Calculated properties

Crystal	Symmetry	Case	Functional	Remark	Result
wurtzite GaN	P63mc	B on Ga's site next to interstitial N, charge 0, Cs symmetry, local vibrational mode: the 2nd highest of 10, shared by the defect's N and B	r2SCAN	-	isotope shift of the harmonic wavenumber (¹⁵N in place of ¹⁴N at the defect's N) -5.3 cm-1; isotope shift of the harmonic wavenumber (¹⁰B in place of ¹¹B at the defect's B) 27.5 cm-1; isotope shift of the harmonic wavenumber (¹⁵N in place of ¹⁴N at an N 1.36 Å from the defect's N) -5.4 cm-1
zinc-blende InP	F-43m	N on P's site next to interstitial H, charge +1, C3v symmetry, local vibrational mode: the 2nd highest of 4, a bend or wag of H across its bond to N, 2-fold degenerate	r2SCAN	-	isotope shift of the harmonic wavenumber (D in place of the defect's H) -203.8 cm-1; harmonic H/D wavenumber ratio (D in place of the defect's H) 1.340; isotope shift of the harmonic wavenumber (¹⁵N in place of ¹⁴N at the defect's N) -2.1 cm-1
hexagonal La$_2$O$_3$	P$\bar{3}$m1, No. 164	(N$_{O}$ + N$_{O}$) complex, charge +3, at a 4-fold site of O, C2h symmetry, local vibrational mode: the only one, mainly a stretch of N-N	r2SCAN	its lab check passed, but had no case like this	isotope shift of the harmonic wavenumber (¹⁵N in place of ¹⁴N at both of the defect's N) -63.7 cm-1
aluminum arsenide (AlAs)	-	(Si$_{Al}$ + Si$_{Al}$) complex, charge 0, Cs symmetry, local vibrational mode: the 5th highest of 6 found about its light atoms, mostly of atoms other than the defect's Si and Si, in a phonon gap	r2SCAN	its lab check passed, but had no case like this; the defect has a further local mode, which wasn't calculated	isotope shift of the harmonic wavenumber (³⁰Si in place of ²⁸Si at both of the defect's Si) -0.3 cm-1
Ge	-	(S$_{Ge}$ + O$_{i}$) complex, at the measured lattice, charge +1, Cs symmetry, local vibrational mode: the 2nd highest of 3	r2SCAN	the cell may be too small	isotope shift of the harmonic wavenumber (¹⁸O in place of ¹⁶O at the defect's O) -15.0 cm-1